{"compound": "Al3GaSb4O16", "space_group": "C2", "method": "SevenNet-l3i5 (machine-learned potential)", "energy of mixing from GaSbO4 and AlSbO4 in the Pnc2 structure [meV/atom]": 0.479}